Calculated properties

Compound; Theory; Remark; σ(ΔE_rxn) over sites for filling V_O from ½F2 (q = 0 → +1, E_F = E_C) [eV]; σ(ΔE_rxn) over sites for filling V_O from ½F2 (q = +2 → +1, E_F = E_C) [eV]
fluorine-on-oxygen substitutional defect in InGaZnO4 (amorphous, 270 K/ps cooling); HISS; "a learned potential made the glass; not checked against measurements; the sites that gave a value needn't be typical"; 0.44; 0.65